TlCl (thallium(I) chloride) (Cmcm, #63), +0.5% (100) biaxial strain
functional: PET-OMat-S (machine-learned potential)
total energy per atom referenced to zero strain: 0.109 meV per atom
half-trace of the in-plane stress tensor (compression negative): 0.099 GPa

CsBa2PI2 (P-6m2, #187), +2.25% shear, axes [0001] and [11-20]
functional: MACE-MPA-0 (machine-learned potential)
total energy per atom referenced to zero strain: 0.554 meV per atom
σ_shear: 0.200 GPa

BiSb3Se2Te4, atomically thin sheet, uniaxial strain εyy = -0.8%, y in-plane and ⊥ shortest lattice vector
functional: PET-OMAD-S (machine-learned potential)
total energy per atom referenced to zero strain: 0.284 meV per atom
σ2D (uniaxial, tensile positive): -0.373 N/m

SrTiO3 (P63/mmc), +2% uniaxial strain along [1-100]
functional: rigid-ion Morse (force field)
total energy per atom referenced to zero strain: 3.133 meV per atom
uniaxial stress (tension positive): 3.983 GPa

ordered KCl0.75Br0.25 (R-3m, #166), +1% (0001) biaxial strain
functional: PET-MAD-S 1.6 (machine-learned potential)
total energy per atom referenced to zero strain: 0.554 meV per atom
half-trace of the in-plane stress tensor (compression negative): 0.273 GPa

FeCoB2 (I-4m2, #119), +0.5% axial strain in the [100] direction
functional: PET-OMat-S (machine-learned potential)
total energy per atom referenced to zero strain: 0.164 meV per atom
uniaxial stress (tension positive): 1.346 GPa

ordered Si2.5Ge0.5C2 (Cm, #8), +2.4% biaxial strain parallel to (001), zero out-of-plane strain
functional: PET-OMAD-S (machine-learned potential)
total energy per atom referenced to zero strain: 17.01 meV per atom
half-trace of the in-plane stress tensor (compression negative): 9.074 GPa

TiNbSi4 (F222, #22), +0.75% axial strain in the [001] direction
functional: DFT (PBEsol)
remark: doubtful
total energy per atom referenced to zero strain: 1.039 meV per atom

Y2Sc3Al2InN8 (Pmm2), +3.6% shear strain between [100] and [010]
functional: MACE-MPA-0 (machine-learned potential)
total energy per atom referenced to zero strain: 6.426 meV per atom
σ_shear: 4.839 GPa

Al6AsP2Sb3 (Cm, #8), -0.8% axial strain in the [001] direction
functional: PET-OMAD-S (machine-learned potential)
total energy per atom referenced to zero strain: 0.400 meV per atom
uniaxial stress (tension positive): -0.656 GPa

tellurium-I, -0.75% axial strain in the [11-20] direction
functional: r²SCAN+D3(BJ)
total energy per atom referenced to zero strain: 0.145 meV per atom
uniaxial stress (tension positive): -0.155 GPa

Ta2O5 (tantala) (Pbam, #55), +3.6% shear, axes [100] and [010]
functional: PET-OMat-S (machine-learned potential)
total energy per atom referenced to zero strain: 1.357 meV per atom
σ_shear: 0.294 GPa

Na2FBr (Pmmn, #59), -2.4% (100) biaxial strain
functional: CHGNet 0.3.0 (machine-learned potential)
total energy per atom referenced to zero strain: 4.345 meV per atom
half-trace of the in-plane stress tensor (compression negative): -1.328 GPa

TaNb5N6 (Cm, #8), +3% biaxial strain parallel to (001), zero out-of-plane strain
functional: PET-OMAD-S (machine-learned potential)
total energy per atom referenced to zero strain: 38.64 meV per atom
half-trace of the in-plane stress tensor (compression negative): 18.47 GPa

ordered Hf0.25Zr0.75O2 (P-4m2, #115), +0.8% axial strain in the [110] direction
functional: DFT (r2SCAN)
total energy per atom referenced to zero strain: 0.897 meV per atom
uniaxial stress (tension positive): 3.518 GPa

Na2CO3 (soda ash) (C2/m, #12), +1.5% biaxial strain parallel to (001), zero out-of-plane strain
functional: DFT (PBE)
total energy per atom referenced to zero strain: 1.756 meV per atom
half-trace of the in-plane stress tensor (compression negative): 1.890 GPa

cubic BaSnO3 (Pm-3m), +1% uniaxial strain along [111], other dimensions held
functional: DFT (PBEsol)
total energy per atom referenced to zero strain: 1.007 meV per atom
uniaxial stress (tension positive): 2.671 GPa

C, sheet, +3% uniaxial strain along a shortest lattice vector
functional: LCBOP (force field)
total energy per atom referenced to zero strain: 21.48 meV per atom
σ2D (uniaxial, tensile positive): 8.501 N/m

1T-HfSe2 (P-3m1), +3% biaxial strain in the (0001) plane
functional: DFT (LDA)
total energy per atom referenced to zero strain: 18.95 meV per atom
half-trace of the in-plane stress tensor (compression negative): 4.134 GPa

Zn2SSe (P3m1), -2.4% biaxial strain in the (0001) plane
functional: DFT (LDA)
total energy per atom referenced to zero strain: 11.79 meV per atom
half-trace of the in-plane stress tensor (compression negative): -3.991 GPa

cubic LAO (Pm-3m, #221), -1.5% axial strain in the [110] direction
functional: PBE+D3(BJ)
total energy per atom referenced to zero strain: 2.813 meV per atom
uniaxial stress (tension positive): -5.577 GPa

Na2SiO3 (sodium metasilicate) (Cmc21, #36), +1% (010) biaxial strain
functional: PET-OMAD-S (machine-learned potential)
total energy per atom referenced to zero strain: 0.945 meV per atom
half-trace of the in-plane stress tensor (compression negative): 1.114 GPa

MgZn3O4 (P3m1), -2% uniaxial strain along [0001]
functional: rigid-ion Morse (force field)
total energy per atom referenced to zero strain: 1.060 meV per atom
uniaxial stress (tension positive): -1.326 GPa

Sn2Ge2SeSTe2 (Pm, #6), -1.5% (001) biaxial strain
functional: DFT (LDA)
remark: doubtful
total energy per atom referenced to zero strain: 3.078 meV per atom